Calculated properties

According to RPBE//rev-vdW-DF2, the reaction CHCHCCH(O)CH2CHCC* → CHCHCCHO* + CH2CHCC* on Rh(100) has an activation energy from the adsorbed reactant of 0.59 eV.
According to r2SCAN+rVV10//rev-vdW-DF2, the reaction Ru(CH2CHCH2)2(cod)* → Ru(CH2CHCH2)(CH2CCH2)(cod)* + H* on Ru(0001) precovered with 7.5 CO per nm² (1.59 nm² cell, cod: 1,5-cyclooctadiene) (remark: the same calculation in rev-vdW-DF2 missed its lab check on clean surfaces' barriers) has an activation energy from the adsorbed reactant of 0.57 eV.
At the rev-vdW-DF2 level, the reaction IrO(EtCp)* → IrO* + (EtCp)* on Ir(100) (remark: this method missed its lab check; an adsorbate's ring lies on the surface, and has nearly left its metal) shows an activation energy from the adsorbed reactant of 0.43 eV.
At the rev-vdW-DF2 level, the reaction Ni(iPr-amd)* → Ni(CH3CH(CH2)NC(CH3)NCH(CH3)CH3)* + H* on Ni/Si-terminated NiSi(010) (axes b < a < c) (iPr-amd: N,N'-diisopropylacetamidinate) (remark: this method missed its lab check; the barrier may be too low, as DFT didn't follow the whole path) shows an activation energy from the adsorbed reactant of 1.24 eV.